First-principles data

The (110) surface of AlBiS2 (No. 13) (9.6 Å slab) was studied in rev-vdW-DF2 (remark: doubtful: it includes the strain energy of another functional's geometry), where its surface energy equals 0.73 J/m2. The (100) surface of LaSc2Rh9 (C2/m) (8.4 Å film) was studied in DFT (PBEsol), where its surface energy equals 2.03 J/m2. Within HSE06 hybrid DFT, the (001) surface of TiTa6W5 (No. 71) (6.8 Å slab) (remark: doubtful: it includes the strain energy of another functional's geometry) is found to have a surface energy of 3.21 J/m2. Within r2SCAN+rVV10, the (010) surface of K2VCl3F (No. 71) (9.8 Å slab) (remark: not the ground state; doubtful: it includes the strain energy of another functional's geometry) is found to have a surface energy of 0.39 J/m2. The (010) surface of GaAl3P2Sb2 (No. 8) (4.1 Å slab) was studied in HSE06 hybrid DFT, where its surface energy equals 0.54 J/m2. The (0001) surface of Mg2In7 (No. 162) (14.4 Å slab) was studied in DFT (PBEsol), where its surface energy equals 0.50 J/m2. The (110) surface of Sc5Al3 (P4/mmm) (8.8 Å film) was studied in DFT-LDA (remark: doubtful: it includes the strain energy of another functional's geometry), where its surface energy equals 1.57 J/m2. Within DFT (PBEsol), the (110) surface of IrCo2Al (No. 123) (7.4 Å slab) is found to have a surface energy of 2.72 J/m2. Within TM, the (11-20) surface of BaIrAlO6 (No. 149) (5.1 Å slab) (remark: doubtful: it includes the strain energy of another functional's geometry) is found to have a surface energy of 0.66 J/m2. Within r2SCAN meta-GGA, the (11-20) surface of SrCaAu2Sn2 (No. 164) (7.2 Å slab) (remark: doubtful: it includes the strain energy of another functional's geometry) is found to have a surface energy of 0.91 J/m2. Within r2SCAN meta-GGA, the (010) surface of MgZn2SSe2 (No. 44) (10.0 Å slab) is found to have a surface energy of 0.52 J/m2. The (110) surface of Y2CoZn (No. 225) (7.2 Å slab) was studied in HSE06 hybrid DFT (remark: doubtful: it includes the strain energy of another functional's geometry), where its surface energy equals 1.24 J/m2.